Simulation summary

Crystal & Space group & System & Theory & Remark & Result \\
\hline
iron digermanide & P4₂/mnm & neutral vacancy on the germanium sublattice, 24-atom host supercell, Ge-rich regime & DFT-PBEsol & - & defect formation energy 3.0 eV \\
BGe₂Si₇Sn₂ & Cm & far configuration & r2SCAN-L & doubtful: it includes the strain energy of another functional's geometry & interaction energy of the pair (negative for attraction) -0.179 eV \\